First-principles data

[PBEsol] a single Rh adatom at a close-packed step of Cu(100) (remark: the same calculation in r2SCAN+rVV10 missed its lab check on metal adatoms; the adatom is metastable, as it's lower once it enters or rearranges the surface): atomic adsorption energy at the ascending step edge, relative to the free atom (negative if bound) = -5.474 eV
[RPBE] single Ir adatom at an Ta-substituted B-type step of Ir(111), with every second edge atom replaced by Ta (remark: the same calculation in r2SCAN+rVV10 missed its lab check on metal adatoms; the added element's arrangement is assumed): atomic adsorption energy at the ascending step edge, relative to the free atom (negative if bound) = -5.945 eV